First-principles data

Y6InBiC2 (space group Fm-3m, No. 225) by AM05 => density of states N(E) averaged over approximately E$_{F}$ ± 0.4 eV 0.459 states/eV per atom
CuPt4 (space group I4/m), -1.6% biaxial strain in the (001) plane by r2SCAN+SOC => density of states N(E) averaged over approximately E$_{F}$ ± 0.2 eV 1.081 states/eV per atom, ΔE vs. the undeformed cell 5.125 meV atom⁻¹, mean in-plane stress σ$_{∥}$ (positive = tensile) -3.643 GPa
TaNi$_{2}$ (space group Cmcm, #63), constrained to the TaPt$_{2}$ lattice by DFT (PBEsol) => average nearest-neighbour interatomic distance 2.667 Å, avg. NN distance at the Ni site (12 neighbors) 2.876 Å
magnesium germanium nitride (space group R$\bar{3}$m, #166), (10$\bar{1}$0) biaxial strain, ε = +1.5% by N12 => ΔE vs. the undeformed cell 5.447 meV atom⁻¹, mean in-plane stress σ$_{∥}$ (positive = tensile) 6.388 GPa
Hf$_{4}$IrAu (space group P4/mmm, #123), +3% uniaxial deformation along [001] by DFT (r2SCAN) => a-axis length 3.208 Å, unit-cell parameter c 11.47 Å, density 15.52 g/cc, average nearest-neighbour interatomic distance 2.910 Å, minimum first-shell coordination distance d$_{min}$ of Au 2.981 Å, largest Au–ligand distance in the first coordination shell 3.208 Å
Cs$_{2}$K$_{2}$OI$_{2}$ (space group I4/mmm, #139) by DFT (PBEsol) => K$_{0}$ 13 GPa
Hf$_{4}$S$_{3}$Se$_{3}$Te$_{2}$ (space group P3m1, #156) by r2SCAN+rVV10 => frequency of the lowest Γ-point optical mode (negative values denote imaginary frequencies) 11.80 cm⁻¹
Zn$_{7}$P (space group Fm$\bar{3}$m, #225), constrained to the Cu$_{7}$P lattice by hybrid DFT (HSE06) => calculated E$_{g}$ 0.00 eV
Ca6SeTeS4 (space group C2, No. 5) by hybrid DFT (HSE06) => formation enthalpy -2.19 eV per atom
ordered Sr$_{0.5}$Ca$_{0.5}$I$_{2}$ (space group P2/m, #10) by SevenNet-0+D3(BJ) (machine-learned potential) => frequency of the lowest Γ-point optical mode (negative values denote imaginary frequencies) 33.86 cm⁻¹
Y$_{3}$Ru$_{2}$Ni (space group P4/mmm, #123) by DFT (r2SCAN) => cell volume per atom 19.4 Å3/atom
ordered GaP$_{0.75}$As$_{0.25}$ (space group Pmm2, #25) by sX-LDA => calculated E$_{g}$ 1.69 eV [measured: GaP0.75As0.25 (alloy, F-43m): band gap = 2.12 eV (300 K, indirect, single-crystal epitaxial film, optical measurement)]